charge-compensated Al-doped HfO<sub>2</sub>, space group Pbcn (No. 60), 6.25% cation-site doping, 1.56% of O sites vacant, lattice-matched to the polar phase's (111) plane under +2% biaxial strain, own minimum-energy orientation, cation disorder from a single Hf<sub>30</sub>Al<sub>2</sub>O<sub>63</sub> SQS
functional: HSE06 on r2SCAN+rVV10 geometries
remark: not checked against measurements
computed E<sub>g</sub> (counting any defect levels): 5.7 eV